crystal; case; method; remark; result
amorphous InGaZnO4 of low density (5.24 g/cm³); "O atom (bonded to 1 In, 1 Ga and 1 Zn; 2.66 Å from the defect) at interstitial H (charge -1; as a hydroxyl; nearest metals In at 2.5 Å, In at 2.7 Å, Zn at 2.8 Å, In at 2.8 Å and In at 3.1 Å)"; r²SCAN; "such values missed their lab check; a learned potential made the glass; metals trap two of the electrons, and in HSE06 such forms are almost never as stable as charge +1; includes a lasting rearrangement of the glass"; "¹⁷O C_Q 4.37 MHz; η (EFG) 0.74"
Lu-doped rocksalt Al0.83Sc0.17N with 16.7% of the cation sites substituted; stress-free, Al32Sc8Lu8N48 SQS supercell, one configuration; r²SCAN; not checked against measurements; unit-cell parameter a 4.276 angstrom
amorphous In-Ga-Zn oxide (In:Ga:Zn = 4:2:3); "In atom (bonded to 5 O; to 6 O without the defect; 2.24 Å from the defect) at an O vacancy (charge +2; the missing O was bonded to 2 In and 2 Zn; nearest metals In at 2.2 Å, Zn at 2.3 Å, Zn at 2.4 Å, In at 2.5 Å and In at 3.4 Å)"; LAK on r²SCAN geometries; "such values missed their lab check, which had only other elements; a learned potential made the glass"; ¹¹⁵In nuclear quadrupole coupling constant (C_Q) -251 MHz
pristine TiN(100); "reaction ethanedithiol → C2H5S2* + H* (by S-H scission, on the surface's metal atoms; ethanedithiol = 1,2-ethanedithiol), slab cell with a surface area of 1.16 nm²"; optB88-vdW//r²SCAN+rVV10; not checked against measurements; energy of the adsorbed products relative to the separated reactants -1.54 eV
N on O's site in amorphous In-Ga-Zn oxide (In:Ga:Zn = 5:1:3); at an O site originally bonded to Ga at 1.79 Å, Zn at 1.88 Å, In at 2.10 Å, Fermi level at the conduction band minimum, against ½N2 and ½O2; r²SCAN; "a learned potential made the glass; not checked against measurements, and a related check on crystals missed; one site in one model"; "energy of formation for charge state +1 4.72 eV; energy of formation for charge state -1 5.07 eV"
diamond(111), with one H on each top C atom; band of the C-H stretch of CH bonded to three C (3 modes per cell) at the reacting site after the step C-H* + SiMe3(NMe2) → C-SiMe3* + HNMe2, 0.9 nm² cell; rev-vdW-DF2; the product may have lower forms; ω_harm (intensity-weighted mean) 3046 cm⁻¹
amorphous SiO2 with 1.4 free OH per nm²; "top Si atom (originally bonded to 4 O) carrying 3 acnac (the surface has 3 H on its O atoms; acnac = 4-iminopent-2-en-2-olate), 1.45 nm² cell"; r²SCAN+rVV10; "a state is an ion pair, not a neutral adsorbed molecule; a state may be metastable; another bridge of the slab opens too; one patch of a glass that a learned potential made; the site is in a strained three-membered ring; the surface is metastable, as it has a lower form"; "Si Bader charge 3.31 e; total net charge on the ligands (Bader) -2.36 e; outward shift of the Si atom 2.59 angstrom; remaining surface coordination of the Si atom, ligands excluded 0.0"
4H-silicon carbide; copper atom occupying a silicon lattice site (CuSi), 4H stacking, Q = -1 e, electron spin 1, hexagonal (h) Si position, defect symmetry ≈ C_3v; PBEsol on HSE06 geometries; not fully relaxed; "N↑ − N↓ summed over all C atoms 1.30 electrons; N↑ − N↓ summed over all Cu atoms 0.52 electrons; N↑ − N↓ summed over all Si atoms 0.18 electrons"
interstitial O in a non-crystalline In-Ga-Zn mixed oxide (In:Ga:Zn = 1:1:2 by moles of metal); at a site where it rests at charge 0 as a peroxide ion, with O bonded to Zn at 1.98 Å, In at 2.30 Å, In at 2.33 Å, and O bonded to Zn at 2.05 Å, Zn at 2.30 Å; r²SCAN; "a learned potential made the glass; not checked against measurements, and a related check on crystals missed; one site in one model"; (0/-2) level relative to the valence band maximum 0.18 eV
Ca-substituted polar orthorhombic HfO2 with Ca on 3.12% of cation sites and 1.56% of the O sites vacant to compensate it; film orientation (001), 0% biaxial strain, Hf31CaO63 simulation cell, one quasi-random structure; PBEsol; not checked against measurements; "ε_r^S (static, mean) 22.2; film k value (static, out-of-plane, fixed strain) 22.7; direction-averaged optical permittivity 5.07; κ along the long axis a (static, fixed strain) 19.9; low-frequency dielectric constant along [010], clamped cell 23.9; static dielectric constant parallel to the polarization axis c at constant strain 22.7"
clean Mo(110) surface; "surface Mo atom (bonded to 10 Mo, and to O of the adsorbate; 0.1 Å above the adsorbate-free surface's top heavy atom; one of 2 alike) beside intact adsorbed tricarbonyl(2,3-dimethylbutadiene)ruthenium, adsorbed at an areal density of 0.89/nm²"; r²SCAN on r²SCAN+rVV10 geometries; at best metastable, as a reacted form is lower; "ground-state Bader charge of Mo 0.20 e; atoms-in-molecules (AIM) charge on Mo with the core vacancy present and its charge counted -0.22 e"
bare bixbyite In2O3(111) surface; reaction In* + 3 HCl(g) + NMe3(g) → In vacancy holding 3 H + InCl3(NMe3)(g) at a top In atom (originally bonded to 5 O), A = 1.78 nm² per surface cell; r²SCAN+rVV10; "not checked against measurements; the last uptake includes an O atom's return to its site"; total reaction energy per atom removed -2.94 eV
Sc in place of one Si atom 4.5 Å below the Si-terminated CoSi2(111) surface; -; rev-vdW-DF2; -; "Sc z-coordinate relative to the top atoms of the clean slab (positive towards vacuum) -4.41 angstrom; deviation of the scandium atom from the regular lattice position 0.13 angstrom; shortest Sc–Co distance 2.44 angstrom; shortest Sc–Si distance 2.74 angstrom; Sc Bader charge 1.32 e; maximum relaxation distance of any host atom 0.31 angstrom"
second intermediate in the aqueous cleavage of the Si-Si bond of SiH2(SiH3)-SiH3 (a cluster model of silicon) by HF2⁻; "3 further explicit waters, etchant at 1 mol/L, associative path; at this point: with the bond broken and a new group on the center"; ωB97M-V/SMD//B3LYP-D4; -; "intrinsic atomic orbital (IAO) charge on the Si center 0.89 e; IAO charge on the leaving Si -0.28 e; Si–F Wiberg index for the newly created bond 0.55"
HF2⁻-mediated Ti–O bond scission in the TiO2 model cluster TiF3-OTi(OH)3 in water; 3 additional explicit water molecules, 1 M etchant, pathway in which the metal first binds the incoming group; LC-ωPBE-D3(BJ)/SMD//B3LYP-D4; "this method missed its lab check; the change with temperature is unreliable; the metal has fewer neighbors than in many solids, so may react far more easily than its film; the metal may hold too few waters; ωB97M-V's barriers on metals are below measured ones; forms with a further bridge, which can be much lower, were left out"; log10 of the per-bond transition state theory rate in s⁻¹ at 80 °C in 1 M etchant 6.7
gaseous MoOFCl; name: chlorofluorooxomolybdenum; ωB97M-V//ωB97X-D3(BJ); -; "Mo 4d character of the excess-electron orbital in the relaxed anion 71 %; Mo 5s character of the excess-electron orbital in the relaxed anion 25 %; r.m.s. radius of the attached electron's orbital in the geometry-optimised anion 1.5 angstrom"